According to r²SCAN with a full core hole, an O atom (of a hydroxyl; neighbours Ga at 1.89 Å (which has 4 O), Zn at 2.00 Å (4 O); H at 0.969 Å; 0.97 Å from the defect) at interstitial H (charge +1; as a hydroxyl; nearest metals Ga at 2.4 Å, Zn at 2.4 Å, Ga at 2.6 Å, In at 2.9 Å and Ga at 3.1 Å) in amorphous In-Ga-Zn-O (In:Ga:Zn = 1:3:6) (remark: such values missed their lab check; a learned potential made the glass) has an O K-edge onset energy relative to that of the same atom in the defect-free cell of 2.21 eV and an O K-edge absorption centroid shift relative to the same atom without the defect of 0.86 eV.

According to r²SCAN with a full core hole, an O atom (of a hydroxyl; neighbours Zn at 2.12 Å (which has 4 O), In at 2.22 Å (6 O), In at 2.23 Å (5 O); H at 0.975 Å; 0.97 Å from the defect) at interstitial H (charge +1; as a hydroxyl; nearest metals In at 2.5 Å, Zn at 2.6 Å, In at 2.8 Å, In at 2.8 Å and Zn at 2.8 Å) in amorphous In-Ga-Zn-O (In:Ga:Zn = 3:1:1) (remark: such values missed their lab check; a learned potential made the glass; includes a lasting rearrangement of the glass) has an O K-edge onset energy relative to that of the same atom in the defect-free cell of 2.33 eV and an O K-edge absorption centroid shift relative to the same atom without the defect of 1.06 eV.

According to r²SCAN with half a core hole, an O atom (neighbours Ga at 1.82 Å (which has 4 O), Ga at 1.87 Å (3 O), Zn at 2.04 Å (5 O); 3.13 Å from the defect) at an O vacancy (charge 0; the missing O was bonded to 1 Ga and 2 Zn; nearest metals Ga at 1.6 Å, Zn at 1.7 Å, Zn at 1.8 Å, In at 3.0 Å and Ga at 3.4 Å) in amorphous In-Ga-Zn-O (In:Ga:Zn = 5:1:3) (remark: such values missed their lab check; a learned potential made the glass) has an O K-edge onset energy relative to that of the same atom in the defect-free cell of -1.55 eV and an O K-edge absorption centroid shift relative to the same atom without the defect of 0.07 eV.

According to LAK with a full core hole on r²SCAN geometries, an O atom (neighbours Zn at 1.84 Å (which has 3 O), Zn at 1.92 Å (4 O), Zn at 2.01 Å (4 O), Zn at 2.12 Å (5 O); 2.83 Å from the defect) at an O vacancy (charge +2; the missing O was bonded to 2 In and 1 Zn; nearest metals In at 2.3 Å, Zn at 2.3 Å, In at 2.7 Å, Zn at 2.8 Å and Zn at 2.9 Å) in non-crystalline In-Zn oxide of metal composition In:Zn = 1:3 (remark: such values missed their lab check; a learned potential made the glass) has an O K-edge onset energy relative to that of the same atom in the defect-free cell of -0.66 eV and an O K-edge absorption centroid shift relative to the same atom without the defect of -0.26 eV.